Calculated properties

## Al vacancy near the interface of Al0.5Ga0.5N strained in-plane to the GaN(0001) lattice, 3.5 Å into Al0.5Ga0.5N from interface 2, N-face GaN (000-1) / Al0.5Ga0.5N, 4-fold N coordination
DFT-HSE06 results
remark: one site in one model; the defect moves or rebonds away from this site; not converged with the cell's size; this method missed its lab check
trap energy ET − EV for the +3/0 transition, with respect to the GaN valence band: 0.70 eV
(+3/0) charge transition level below the CBM of GaN: 2.51 eV
trap energy ET − EV for the +3/0 transition, with respect to the Al0.5Ga0.5N valence band: 1.11 eV
(+3/0) charge transition level below the CBM of Al0.5Ga0.5N: 3.04 eV

## F on N's site with added H near the interface of Al2O3 on GaN(0001), 4.7 Å deep in GaN, interface 1, Ga-face (0001) GaN/Al2O3
DFT-HSE06 results
remark: one site in one model; a metastable level; its depth differs with its charge; this method missed its lab check
trap energy ET − EV for the +3/+2 transition, with respect to the GaN valence band: 2.59 eV
trap energy ET − EV for the +2/+1 transition, with respect to the GaN valence band: 0.18 eV

## N vacancy near the interface of Si3N4 deposited on the polar faces of GaN, 2.2 Å into amorphous Si3N4 from interface 2 (N face, (000-1), of GaN), site bonded to 3 Si
DFT-HSE06 results
remark: one site in one model; one charge is only metastable; the glass itself may hold the carrier; this method missed its lab check
trap energy ET − EV for the 0/-1 transition, with respect to the GaN valence band: 3.90 eV
(0/-1) charge transition level below the CBM of GaN: -0.69 eV
defect level (0/-1) above EV of a-Si3N4: 3.55 eV
(0/-1) charge transition level below the CBM of amorphous Si3N4: 0.89 eV

## Al vacancy near the interface of Al0.25Ga0.75N strained in-plane to the GaN(0001) lattice, 6.1 Å into Al0.25Ga0.75N from interface 2, N-face GaN (000-1) / Al0.25Ga0.75N, 4-fold N coordination
DFT-HSE06 results
remark: one site in one model; a metastable level; the defect moves or rebonds away from this site; this method missed its lab check
trap energy ET − EV for the +3/+2 transition, with respect to the GaN valence band: 0.86 eV
(+3/+2) charge transition level below the CBM of GaN: 2.35 eV
trap energy ET − EV for the +3/+2 transition, with respect to the Al0.25Ga0.75N valence band: 1.13 eV
(+3/+2) charge transition level below the CBM of Al0.25Ga0.75N: 2.58 eV

## O vacancy with 2 N in place of 2 O beside it near the interface of Al2SiO5 on GaN(0001), amorphous Al2SiO5 on GaN(0001) (Ga face), interface no. 1, 0.8 Å from the interface into the Al2SiO5
HISS results
remark: one site in one model; involves a charge at which two N have bonded as N2 or its anion; the defect moves or rebonds away from this site; includes a wider rearrangement of the stack; an unsure charge correction; the same calculation in HSE06 missed its lab check
trap energy ET − EV for the +4/+3 transition, with respect to the GaN valence band: 1.23 eV

## V_N carrying 2 extra H atoms near the SiO2 interface with the polar faces of GaN, 1.3 Å deep in GaN, interface 1, Ga-face (0001) GaN/SiO2
DFT-HSE06 results
remark: one site in one model; the passivant doesn't stay bonded at the defect; the defect moves or rebonds away from this site; includes a wider rearrangement of the stack; its depth differs with its charge; this method missed its lab check
trap energy ET − EV for the +5/+1 transition, with respect to the GaN valence band: 1.35 eV

## an O vacancy near the interface of HfO2 on GaN(0001), 3.5 Å into the amorphous HfO2 from interface 2, the N face, (000-1), of GaN against HfO2, at a site bonded to 4 Hf
DFT-r2SCAN results
remark: one site in one model; one charge is only metastable; the glass itself may hold the carrier; the same calculation in HSE06 missed its lab check
trap energy ET − EV for the +1/0 transition, with respect to the GaN valence band: 2.71 eV